Computed values

We ran HSE06 on Ba$_{2}$AgBi [#225] and found that its calculated least direct gap is 0.76 eV, its calculated band gap with spin-orbit coupling is 0.23 eV and its calculated least direct gap with spin-orbit coupling is 0.70 eV.

When Ba$_{2}$MgS$_{3}$ [#62] is calculated with r2SCAN+rVV10, the electrons per atom (filled shells, Ba 5p) is 6.0, the band centre from the valence band top (filled shells, Ba 5p) is -11.70 eV, the electrons per atom (filled shells, S 3p) is 5.5 and the band centre from the valence band top (filled shells, S 3p) is -1.17 eV.

When Ag2Zn5Ga5 [C2/m] is calculated with r2SCAN, the field gradient Vzz (Ag) is -2.51 ×10²¹ V/m² and the field gradient's asymmetry (Ag) is 0.02.

We ran r2SCAN on HfPdSn [#186] and found that its electrons per atom (filled shells, Hf 5d) is 3.0, its band centre from the Fermi level (filled shells, Hf 5d) is -2.66 eV, its electrons per atom (filled shells, Pd 4d) is 9.2, its band centre from the Fermi level (filled shells, Pd 4d) is -4.16 eV, its electrons per atom (filled shells, Sn 5s) is 1.3 and its band centre from the Fermi level (filled shells, Sn 5s) is -8.45 eV.

When LaPd$_{2}$Zn$_{3}$ [#191] is calculated with r2SCAN, the electrons per atom (filled shells, La 5d) is 2.5, the band centre from the Fermi level (filled shells, La 5d) is -2.30 eV, the electrons per atom (filled shells, La 4f) is 0.2, the band centre from the Fermi level (filled shells, La 4f) is -2.32 eV, the electrons per atom (filled shells, Pd 4d) is 9.4 and the band centre from the Fermi level (filled shells, Pd 4d) is -3.23 eV.

We ran r2SCAN+rVV10 on LiBa$_{2}$As$_{2}$ [#12] and found that its electron mass (at 7° from [10−1]) is 0.38 m_e, its electron mass (along b) is 0.58 m_e and its electron mass (at 5° from [101]) is 0.97 m_e.

When PrHf$_{3}$F$_{15}$ [#160] is calculated with r2SCAN, the electron mass (in the ab plane) is 12 m_e and the electron mass (along c) is 17 m_e.

We ran r2SCAN on Sc$_{3}$CoPt [#2] and found that its mean Bader charge (Sc) is 1.45 e, its mean Bader charge (Co) is -1.77 e and its mean Bader charge (Pt) is -2.58 e.

When CaLaNi$_{8}$C$_{2}$ [#191] is calculated with r2SCAN, the quadrupole coupling size (La) is 47.6 MHz, the highest NQR line (La) is 10.2 MHz, the field gradient Vzz (C) is 0.04 ×10²¹ V/m² and the field gradient's asymmetry (C) is 0.00.

When Hf2MoCu [Fm-3m] is calculated with r2SCAN, the nearest neighbours (Hf–Cu) is 2.83 Å and the nearest neighbours (Hf–Mo) is 2.83 Å.

We ran r2SCAN on HfZr2 [P6/mmm] and found that its elastic constant (C11) is 188 GPa, its elastic constant (C12) is 68.1 GPa, its elastic constant (C13) is 46.4 GPa, its elastic constant (C33) is 235 GPa and its elastic constant (C44) is 48.0 GPa.

We ran r2SCAN on Ca$_{3}$C$_{3}$Se [#156] and found that its electrons per atom (filled shells, C 2p) is 3.6, its electrons per atom (filled shells, Se 4p) is 5.4 and its band centre from the valence band top (filled shells, Se 4p) is -2.82 eV.